{"compound": "CdN2F2", "space_group": "C2/m, No. 12", "method": "AFQMC", "cohesive energy [eV atom⁻¹]": 3.932}